DFT results

| Crystal | Case | Functional | Remark | Stable charge from the valence band maximum to the conduction band minimum of GaAs [e] |
|---|---|---|---|---|
| substitutional As on the Ga site near the As-terminated GaAs(001) surface covered with Al₂O₃ | 2.5 Å into GaAs from interface 2, lower As-terminated (001) GaAs against Al₂O₃, site bonded to 4 As | TASK | one site in one model; shallow levels aren't counted | 0.00 |